{"formula": "Na₅AgO₄", "sg": "Cmcm", "xc": "DFT (PBE)", "E_f [eV per atom]": -0.91}
{"formula": "Pt₅Sn₂", "sg": "P4/mmm", "xc": "DFT (PBE)", "E_f [eV per atom]": -0.35}
{"formula": "TmMg₃", "sg": "P6₃/mmc", "xc": "DFT (PBE)", "E_f [eV per atom]": -0.04}
{"formula": "TiVB4", "sg": "P6/mmm", "xc": "DFT (r2SCAN)", "E_f [eV per atom]": -0.94}
{"formula": "half-Heusler LiZnSb", "xc": "r²SCAN+rVV10", "E_f [eV per atom]": -0.44}
{"formula": "SnB6O4N4", "sg": "P1", "xc": "DFT (r2SCAN)", "E_f [eV per atom]": -1.72}
{"formula": "Na3Lu4AuO8", "sg": "R-3m", "xc": "DFT (r2SCAN)", "E_f [eV per atom]": -2.90}
{"formula": "LiFe₃O₅", "sg": "P2₁", "xc": "DFT (r2SCAN)", "E_f [eV per atom]": -1.73}
{"formula": "CaLu₂Au₃", "sg": "P3̄m1", "xc": "DFT (r2SCAN)", "E_f [eV per atom]": -0.88}
{"formula": "Bi₂S₁₁", "sg": "P1̄", "xc": "DFT (r2SCAN)", "E_f [eV per atom]": -0.13}
{"formula": "CuZnMn₃O₈", "sg": "Cm", "xc": "DFT (PBE)", "E_f [eV per atom]": -1.47}
{"formula": "LiMgPdSn-type VMnCoAl", "xc": "DFT (r2SCAN)", "E_f [eV per atom]": -0.31}